First-principles data

[Tsu-Esaki tunnelling with the PBEsol/HSE06 barrier and PBEsol band mass] NbN electrode on the HfO₂/SiO₂ bilayer (2.5 nm/0.4 nm) with 2 N at the O plane and 3 Sc at the cap plane: log10 of the gate leakage = -7.09 A/cm²
[Tsu-Esaki tunnelling with the PBEsol/HSE06 barrier and PBEsol band mass] WC on a 2.2 nm/0.4 nm HfO₂/SiO₂ gate dielectric (1 O-plane N, 3 contact-plane Pt): log10 of the gate leakage = -6.67 A/cm²
[Tsu-Esaki tunnelling with the PBEsol/HSE06 barrier and PBEsol band mass] NbC on 2.2 nm HfO2 and 0.4 nm SiO2, cap plane with 1 Al, oxygen plane with 3 vacant, contact plane with 4 vacant, second plane with 2 N: log10 of the gate leakage = -5.53 A/cm²
[Tsu-Esaki tunnelling with the PBEsol/HSE06 barrier and PBEsol band mass] high-k/metal gate stack (TiC, 2.1 nm HfO₂, 0.5 nm SiO₂ IL) with 1 Al at the cap plane, 3 atom(s) missing from the O plane, 4 missing from the contact plane and 3 N + 1 O present in the second plane: log10 of the gate leakage = -6.86 A/cm²
[Tsu-Esaki tunnelling with the PBEsol/HSE06 barrier and PBEsol band mass] TiN/HfO₂ (2.1 nm)/SiO₂ (0.5 nm) stack with 1 Ta in the cap plane, 3 N in the O plane and 4 Hf in the contact plane: log10 of the gate leakage = -3.59 A/cm²
[Tsu-Esaki tunnelling with the PBEsol/HSE06 barrier and PBEsol band mass] MoC gate electrode on 2.5-nm-thick HfO₂ and 0.7-nm-thick SiO₂ with a capping plane containing 2 Sc and a contact plane containing 1 Nb: log10 of the gate leakage = -6.89 A/cm²
[Tsu-Esaki tunnelling with the PBEsol/HSE06 barrier and PBEsol band mass] HfN on 2.5 nm HfO2 and 0.5 nm SiO2, oxygen plane with 3 C, contact plane with 2 Ta and 2 W, second plane with 1 C: log10 of the gate leakage = -6.48 A/cm²